Calculated properties

| Compound | Symmetry | System | Theory | Remark | Result |
|---|---|---|---|---|---|
| amorphous In-Ga-Zn-O (In:Ga:Zn = 1:4:1) | - | 12 In atoms, quenched, defect-free, sample ID 1 | LAK on r2SCAN geometries | such values missed their lab check, which had only other elements; a learned potential made the glass | mean size of the quadrupole coupling C_Q of ¹¹⁵In (over all) 219 MHz; mean size of the quadrupole coupling C_Q of ¹¹⁵In (over the 7 bonded to 5 O) 224 MHz; mean size of the quadrupole coupling C_Q of ¹¹⁵In (over the 5 bonded to 6 O) 213 MHz |
| γ-InSe | R3m | interstitial Mo, in the growth that favours it most, with chemical potentials relative to the elements of 0 eV for Mo | r2SCAN+rVV10 with HSE06 band edges | a lower state may be missing; an unsure finite-size correction; not checked against measurements | formation energy with Fermi level at valence band top (charge +3) 1.64 eV |
| Al<sub>2</sub>O<sub>3</sub> (amorphous, 7.2 surface OH per nm²) | - | reacted Si(nPr)Cl3 (split into C3H7Cl2Si (on O) and Cl (with no bond to the surface)), coverage 0.90 × 10¹⁴ cm⁻² | r2SCAN on r2SCAN+rVV10 geometries | one small patch, and a learned potential made the glass; the surface is metastable, as it has a lower form; other products may be lower | shift of the vacuum level by the adsorbate (relative to the adsorbate-free surface) 0.16 eV |
| clean Mo(110) surface | - | adsorbed product of the step SiH2* → SiH* + H* (earlier: SiH4 dissociates at its bond to H, then the fragment gives H to the face), coverage 0.89 × 10¹⁴ cm⁻² | r2SCAN on r2SCAN+rVV10 geometries | the product may have lower forms | work function with the adsorbate 4.65 eV |
| the reaction CH3CH2CH2* → CH3CH2CH* + H* on Si-terminated TiSi(210) (axes b < c < a) | - | - | harmonic transition-state theory on rev-vdW-DF2 | this method missed its lab check on barriers; the barrier may be too low, as DFT didn't follow the whole path | log10 of the forward rate constant in s⁻¹ (200 °C) 7.1; log10 of the forward rate constant in s⁻¹ (300 °C) 8.1; log10 of the forward rate constant in s⁻¹ (400 °C) 8.8; log10 of the backward rate constant in s⁻¹ (300 °C, per site at unit coverages) 5.1 |
| a shorted capacitor of wurtzite AlN (0001) between Pt(111) electrodes | - | 16 cation planes thick, fcc Pt strained to fit the film, abrupt single-domain model, planes counted from the interface that the polarization points away from | r2SCAN+rVV10 | not checked against measurements; an electrode reconstructed | mean cation Bader charge in cation plane 1 2.40 e; mean cation Bader charge in cation plane 2 2.40 e; mean cation Bader charge in cation plane 3 2.40 e; mean cation Bader charge in cation plane 4 2.40 e; mean cation Bader charge in cation plane 5 2.40 e; mean cation Bader charge in cation plane 6 2.40 e |
| bare TiN(100) surface | - | MoO2Br2 adsorbed, 1.16 nm² periodic slab model | transition-state theory on optB88-vdW//r2SCAN+rVV10 | not checked against measurements | Arrhenius activation energy of molecular desorption (250 °C) 4.25 eV; log10 of the rate constant of molecular desorption in s⁻¹ (150 °C) -31.9; log10 of the rate constant of molecular desorption in s⁻¹ (250 °C) -22.2; log10 of the rate constant of molecular desorption in s⁻¹ (350 °C) -15.7; log10 of the rate constant of molecular desorption in s⁻¹ (450 °C) -11.0 |
| carbon-doped oxide (SiCOH) with one CH3 for every three Si (amorphous Si<sub>30</sub>C<sub>10</sub>O<sub>55</sub>H<sub>30</sub> model) | - | one Cl2 molecule, at the migration bottleneck of one glass model, centred 0.96 Å from the nearest atom before gas insertion, tightest contact 2.58 Å from guest Cl to host H | r2SCAN on r2SCAN+rVV10 geometries | not checked against measurements; the glass is a bond-switching model; a lower path may be missing | barrier to permeation (highest point of the easiest path through the glass, relative to the free gas) 0.80 eV; barrier to diffusion (highest point of the easiest path through the glass, relative to the lowest site) 1.04 eV |